Calculated properties

## IGZO (ZnInGaO4) (R3m), Er_Ga defect, ordered model, neutral, averaged over directions
PBEsol (partly with r²SCAN force constants) + T-matrix and Boltzmann transport results
remark: the same calculation in r2SCAN missed its lab check; the real, disordered material conducts heat much less well
lattice thermal conductivity at 300 K (1e17 defects/cm³): 23.2 W/(m K)
lattice thermal conductivity at 300 K (1e18 defects/cm³): 23.1 W/(m K)
lattice thermal conductivity at 300 K (1e19 defects/cm³): 22.5 W/(m K)
lattice thermal conductivity at 300 K (1e20 defects/cm³): 19.1 W/(m K)
lattice thermal conductivity at 300 K (1e21 defects/cm³): 11.8 W/(m K)

## clean W(110), Mo atom (in C5MoO5; bonded to 5 C, and to 4 W of the surface) of the adsorbed product of the step Mo(CO)6 → Mo(CO)5* + CO*, coverage 0.88 per nm²
RPBE ΔSCF on r²SCAN+rVV10 geometries results
remark: not checked against measurements; the product may have lower forms; less sure for a transition metal in a compound
core-level Mo 3d5/2 binding-energy shift (relative to Mo bonded to 6 C in gaseous hexacarbonylmolybdenum, after adding the adsorbate-free surface's work function): -2.37 eV

## monolayer GeS (SnS type), at +4% biaxial strain, uniform polarization reversal at fixed lattice, s is the path length over all atoms
r²SCAN+rVV10 results
remark: not checked against measurements
energy relative to the start at s = 0.26 Å: 109.6 meV per 4-atom cell
energy relative to the start at s = 0.57 Å: 453.8 meV per 4-atom cell
energy relative to the start at s = 0.86 Å: 671.7 meV per 4-atom cell
energy relative to the start at s = 1.32 Å: 350.7 meV per 4-atom cell
energy relative to the start at s = 1.71 Å: 227.6 meV per 4-atom cell

## 2H-tungsten(IV) selenide (P63/mmc), I_Se defect
DD-RSH-CAM results
remark: this method missed its lab check
transition level above valence band (+1/0): 1.22 eV
transition level below conduction band (+1/0): 0.29 eV

## Heusler ScNi2Ga, r2SCAN structure
LAK + Boltzmann transport with a constant mean free path results
remark: not checked against measurements
transverse orbital magnetoresistance Δρ/ρ (averaged over three axes, with field times mean free path at 100 T nm): 0.77 %
transverse orbital magnetoresistance Δρ/ρ (averaged over three axes, with field times mean free path at 1000 T nm): 23 %
longitudinal orbital magnetoresistance Δρ/ρ (averaged over three axes, with field times mean free path at 100 T nm): 0.24 %
longitudinal orbital magnetoresistance Δρ/ρ (averaged over three axes, with field times mean free path at 1000 T nm): 6.6 %

## Mo(110) slab with a p(2×1) array of O adatoms in threefold-coordinated hollows (½ monolayer), surface O atom (bonded to 3 Mo, and to Si of the adsorbate; 0.3 Å above the adsorbate-free surface's top heavy atom; one of 2 alike) beside reacted SiH2I2 (split into SiH2 (on O) and 2 × I (on Mo)), coverage 0.89 per nm²
r²SCAN ΔSCF on r²SCAN+rVV10 geometries results
remark: its lab check passed, but had no case like this; other products may be lower
core-level O 1s binding energy (from the Fermi level, calibrated to one measured line): 531.53 eV

## amorphous In-Ga-Zn oxide (In:Ga:Zn = 1:3:2), O atom (bonded to 2 Ga and 1 Zn; 2.85 Å from the defect) at an O vacancy holding one H (charge -1; as H on metal; the missing O was bonded to 3 Ga; nearest metals Ga at 1.6 Å, Ga at 1.8 Å, Ga at 2.1 Å, Ga at 3.4 Å and Ga at 3.6 Å)
HSE06 on r²SCAN geometries results
remark: such values missed their lab check; a learned potential made the glass; metals trap two of the electrons, and in HSE06 such forms are almost never as stable as charge +1
quadrupole coupling C_Q of ¹⁷O: 4.89 MHz

## CO on P's site in free-standing monolayer phosphorene
dielectric-dependent range-separated hybrid r²SCAN results
remark: a charge is only barely stable
highest stable charge: 1 e
lowest stable charge: -1 e

## amorphous Ga-Zn oxide (Ga:Zn = 1:5), O vacancy (charge +1; the missing O was bonded to 1 Ga and 3 Zn; nearest metals Zn at 1.4 Å, Zn at 2.1 Å, Zn at 2.2 Å, Ga at 2.3 Å and Zn at 3.4 Å)
r²SCAN results
remark: not checked against measurements; a learned potential made the glass; this form is never the stable one in HSE06
standard deviation of the whole ESR pattern from In, Ga and H hyperfine splittings: 2.9 mT
standard deviation of the whole ESR pattern from In, Ga and H hyperfine splittings (without the nucleus that adds most): 2.3 mT
participation ratio of the spin (as a share of a cell of about 150 atoms): 0.065

## gas-phase reaction e + BOCl2 → BOCl + Cl⁺ + 2e
B2GP-PLYP-D3(BJ)//ωB97X-D3(BJ) results
remark: not checked against measurements
thermochemical threshold energy at 0 K: 13.83 eV

## amorphous In-Ga-Zn oxide (In:Ga:Zn = 4:2:3), H atom (of a hydroxyl; nearest O at 1.020 and 1.48 Å; its O has In at 2.14 Å (which has 6 O), In at 2.18 Å (6 O), In at 2.22 Å (6 O)) at interstitial H (charge -1; as a hydroxyl; nearest metals Zn at 2.4 Å, Zn at 2.6 Å, Ga at 2.7 Å, In at 2.8 Å and In at 2.8 Å)
LAK on r²SCAN geometries results
remark: such values missed their lab check, which had only other elements; a learned potential made the glass; metals trap two of the electrons, and in HSE06 such forms are almost never as stable as charge +1
quadrupole coupling C_Q of ²H: 0.142 MHz
field-gradient asymmetry η: 0.05

## electron-attachment-induced fragmentation of vapor-phase RhCl2(OH) into RhCl(OH)⁻ and neutral Cl
CCSD(T)//ωB97X-D3(BJ) results
remark: not checked against measurements; some of this molecule's thresholds have a large triples correction; a ground state's spin is unsure
thermochemical threshold energy at 0 K: -0.31 eV

## monoclinic gallium sesquioxide, C_O–C_O complex, charge -1, spin 1/2, on the O site with 3 Ga at a mean 1.87 Å and the O site with 3 Ga at a mean 1.87 Å, about C2h symmetry, nucleus: O with 3 Ga at 1.85 to 1.94 Å, 3.39 Å from the atom with the most spin, mean of 4 alike
PBEsol on HSE06 geometries results
isotropic ¹⁷O hyperfine coupling a: -2.34 MHz
axial ¹⁷O hyperfine coupling b (A∥ = a + 2b): -1.70 MHz
quadrupole coupling eQVzz/h of ¹⁷O: 5.21 MHz
net spin on the atom (in its Voronoi cell): 0.009 electrons

## (101)-oriented α-cristobalite SiO2 with a single-silanol surface concentration of 4.9 × 10¹⁴ cm⁻², Si atom (in C2H6ClSi; bonded to 2 C and Cl, and to O of the surface) of the adsorbed product of the step O-H* + SiMe3Cl → O-SiMe2Cl* + CH4, coverage 0.61 per nm²
r²SCAN ΔSCF on r²SCAN+rVV10 geometries results
remark: not checked against measurements; the product may have lower forms
core-level Si 2p3/2 binding-energy shift (relative to Si bonded to 3 C and Cl in gaseous SiMe3Cl): 0.91 eV
initial-state part of the Si 2p3/2 shift (relative to Si bonded to 3 C and Cl in gaseous SiMe3Cl): 1.39 eV
final-state (screening) part of the Si 2p3/2 shift (relative to Si bonded to 3 C and Cl in gaseous SiMe3Cl): -0.48 eV

## monoclinic HfO2 (P21/c), interstitial Br, in the lowest form on its migration path
r²SCAN results
remark: a rival form or path lies close; not checked against measurements
relaxation volume (charge +1, Fermi level at the valence band top): 24.1 Å³
relaxation volume (charge +1, Fermi level at the conduction band bottom): 25.0 Å³

## hydroxylated monoclinic ZrO2(-111), with 4.5 bridging OH per nm², surface Zr atom (bonded to 6 O and H; 1.3 Å below the adsorbate-free surface's top heavy atom) beside reacted B2H6 (rearranged), coverage 0.75 per nm²
HSE06 ΔSCF on r²SCAN+rVV10 geometries results
remark: its lab check passed, but had no case like this; its calibration, in a metal, may not carry over; other products may be lower; less sure for a transition metal in a compound
core-level Zr 3d5/2 binding energy (from the vacuum level of the adsorbate-free surface, calibrated to one measured line): 186.57 eV